DFT results

When FePt2Co6 [C2/m] is calculated with r2SCAN, the cell volume per atom is 12.1 Å³/atom.

We ran N12 on V2GaCl6 [C2/m] and found that its magnetization M is 0.56 Bohr magnetons per atom.

When Re3Ir [Pm-3m] (+1% biaxial strain in the (001) plane) is calculated with r2SCAN, the D_calc is 21.24 g/cm3, the mean nearest-neighbor separation is 2.739 Å, the d_min(Re–first shell) is 2.739 Å, the maximum first-shell bond length around rhenium is 2.767 Å and the out-of-plane strain ε⊥ for the (001) orientation is -1.061 %.

We ran PBEsol on Co2CrGaO6 [R3] (+1.6% biaxial strain in the (0001) plane) and found that its cell volume per atom is 9.1 Å³/atom.

We ran r2SCAN on Au2CuIn [Fm-3m] and found that its density of states within about 0.2 eV of the Fermi energy is 0.252 states/eV per atom and its average vF is 13.94 10⁵ m/s.

We ran r2SCAN on Cs2US4 [I4/mmm] and found that its hole effective mass mh* harmonically averaged over directions is 0.907 m₀.

We ran HSE06 on Co6PtGe4 [P3m1] (-3% biaxial strain in the (0001) plane) (remark: doubtful: the cell isn't fully relaxed) and found that its cell volume per atom is 13.6 Å³/atom.

When HfTi3Si2Ge2 [Pm] is calculated with r2SCAN, the d_min(Si–first shell) is 2.404 Å and the maximum first-shell bond length around silicon is 2.782 Å.